According to r²SCAN+rVV10, BaMgSi [No. 129] has an E_surf for the lowest-energy termination of the most easily formed face of 0.40 J/m² and an electron work function for the energetically most favorable surface orientation and termination of 1.71 eV.